At the r2SCAN meta-GGA level, La2Ni3PdAs4 [No. 115] shows an elastic constant (C11) of 186 GPa, an elastic constant (C12) of 84.5 GPa, an elastic constant (C13) of 90.4 GPa, an elastic constant (C33) of 197 GPa, an elastic constant (C44) of 62.6 GPa and an elastic constant (C66) of 42.4 GPa.

At the r2SCAN+rVV10 level, K4SnGeSe6 [No. 1] shows a volume of 31.7 Å³ per atom.

At the r2SCAN+rVV10 level, ScI2Br [No. 71] shows an electron mass (along a) of 0.37 m_e, an electron mass (along c) of 3.5 m_e and an electron mass (along b) of 7.2 m_e.

At the r2SCAN meta-GGA level, MgAu6Zn6 [P6/mmm] shows a states at the Fermi level of 0.26 per eV per atom.

According to r2SCAN meta-GGA, K3LuSb2O6 [No. 164] has an electrons per atom (filled shells, Sb 5s) of 1.3, a band centre from the valence band top (filled shells, Sb 5s) of -6.54 eV, an electrons per atom (filled shells, Sb 5p) of 1.8, a band centre from the valence band top (filled shells, Sb 5p) of -3.23 eV, an electrons per atom (filled shells, O 2p) of 5.1 and a band centre from the valence band top (filled shells, O 2p) of -2.22 eV.

At the r2SCAN meta-GGA level, BaIr2Al3 [No. 63] shows an energy of formation of -0.80 eV per atom.

According to r2SCAN meta-GGA, Ca2Cu5Au5 [No. 47] has a states at the Fermi level of 0.34 per eV per atom.

At the r2SCAN meta-GGA level, CaUO2(SeO3)2 [No. 2] shows an electrons per atom (filled shells, O 2p) of 4.7 and a band centre from the valence band top (filled shells, O 2p) of -2.51 eV.